DFT results

Compound, Symmetry, System, Method, Remark, Result
orthorhombic AlAgO2, -, "N_O defect, lattice site 4a (0.12 0.17 0.44), host decomposition products as atomic reservoirs", r2SCAN with HSE06 band edges, -, formation energy at the VBM for charge state +1 4.39 eV; formation energy at the VBM for charge state 0 5.18 eV; formation energy at the VBM for charge state -1 7.20 eV
ZnP4, P41212, "V_Zn defect, growth conditions giving the lowest defect formation energy", r2SCAN with HSE06 band edges, further charges may be stable, formation energy at the VBM for charge state -2 2.10 eV
ZnBa2Sb2, Ibam, "V_Ba defect, growth conditions giving the lowest defect formation energy", r2SCAN+rVV10 with HSE06 band edges, -, formation energy at the VBM for charge state 0 1.94 eV; formation energy at the VBM for charge state -1 1.96 eV; formation energy at the VBM for charge state -2 2.04 eV
scheelite-type LaAsO4, -, "N_O defect, growth conditions giving the lowest defect formation energy", r2SCAN with HSE06 band edges, -, formation energy at the VBM for charge state +3 -1.86 eV; formation energy at the VBM for charge state +2 -0.60 eV; formation energy at the VBM for charge state 0 3.44 eV; formation energy at the VBM for charge state -1 6.21 eV
Mg6SeS5, C2/m, "S_i defect, growth conditions giving the lowest defect formation energy", r2SCAN with HSE06 band edges, further charges may be stable, formation energy at the VBM for charge state 0 2.55 eV; formation energy at the VBM for charge state -2 9.71 eV
chalcopyrite AlCuS2, -, "Al_S defect, growth conditions giving the lowest defect formation energy", r2SCAN with HSE06 band edges, -, formation energy at the VBM for charge state +2 2.63 eV; formation energy at the VBM for charge state +1 3.18 eV; formation energy at the VBM for charge state 0 4.66 eV; formation energy at the VBM for charge state -1 7.02 eV; formation energy at the VBM for charge state -2 10.06 eV; formation energy at the VBM for charge state -3 13.98 eV
γ-Ge3N4, -, "Cr_Ge defect, lattice site 8a (0.12 0.12 0.12), host decomposition products as atomic reservoirs", r2SCAN with HSE06 band edges, further charges may be stable, formation energy at the VBM for charge state +2 -0.76 eV; formation energy at the VBM for charge state +1 0.47 eV; formation energy at the VBM for charge state 0 1.68 eV; formation energy at the VBM for charge state -1 4.35 eV; formation energy at the VBM for charge state -2 7.77 eV; formation energy at the VBM for charge state -3 11.85 eV
Na3SbO3, I-43m, "Cr_Sb defect, growth conditions giving the lowest defect formation energy", r2SCAN with HSE06 band edges, -, formation energy at the VBM for charge state +2 0.31 eV; formation energy at the VBM for charge state +1 0.06 eV; formation energy at the VBM for charge state 0 1.26 eV; formation energy at the VBM for charge state -1 4.49 eV
monoclinic GaTe, C2/m, "N_Te defect, Wyckoff position 4i (0.34, 0, 0.32), at the chemical potential limit that most favours the defect", r2SCAN+rVV10 with HSE06 band edges, -, formation energy at the VBM for charge state 0 2.48 eV; formation energy at the VBM for charge state -1 2.60 eV
ZnCdS2, P-4m2, "Al_Zn defect, growth conditions giving the lowest defect formation energy", r2SCAN with HSE06 band edges, -, formation energy at the VBM for charge state +1 -1.82 eV; formation energy at the VBM for charge state 0 0.69 eV
Li8N2Te, I41md, "V_Li defect, growth environment most conducive to this defect, lattice site 16c (0.19, 0.25, 0.55)", r2SCAN with HSE06 band edges, further charges may be stable, formation energy at the VBM for charge state 0 1.15 eV; formation energy at the VBM for charge state -1 1.80 eV
Hf3Ba2O8, C2/m, "K_Ba defect, growth conditions giving the lowest defect formation energy", r2SCAN with HSE06 band edges, -, formation energy at the VBM for charge state +1 0.69 eV; formation energy at the VBM for charge state 0 1.03 eV; formation energy at the VBM for charge state -1 2.20 eV